crystal	symmetry	functional	remark	result
TaTi3C4	Cmmm, no. 65	PET-OMat-S (machine-learned potential)	without LO-TO splitting	top zone-centre optical mode 743 cm-1
LiSeSbS	Pm	PBEsol	-	modulus of rigidity (Hill average) 14.79 GPa; Young's modulus E in the Hill approximation 39.45 GPa; ν (Hill average) 0.334; polycrystalline longitudinal elastic wave velocity vl 3.622 km/s; polycrystalline transverse sound velocity 1.810 km/s; Debye temperature derived from elastic moduli 215.6 K
CsRbNaIrCl6	F-43m	vdW-DF3-opt2	-	formation energy per atom -1.58 eV/atom
MgIn2S4	P-42m, no. 111	PBEsol	-	static relative permittivity 9.0
Ti3Zn2NiInAl2	Amm2, no. 38	SevenNet-l3i5 (machine-learned potential)	-	volume 15.8 Å3/atom
MgAuZn2Se4	I-42m, no. 121	HSE06	-	calculated band gap Eg 0.00 eV
Rb3TaTe2Po2	Fmm2	WC	-	formation energy per atom -0.66 eV/atom
Lu3GaC2F4	Cm, no. 8	r2SCAN+D3(BJ)	doubtful: it includes the strain energy of another functional's geometry	formation energy per atom -2.33 eV/atom
Ti5AgAl4	P4/mmm, no. 123	PBEsol	-	formation energy per atom -0.34 eV/atom
Sn3InO	Pm-3m, no. 221	HSE06	without LO-TO splitting	top zone-centre optical mode 91 cm-1
KTaN2	I-42d, no. 122	MS-B86bl	-	formation energy per atom -0.80 eV/atom
AgAsN2	I-42d, no. 122	HSE06	-	bulk elastic modulus 147 GPa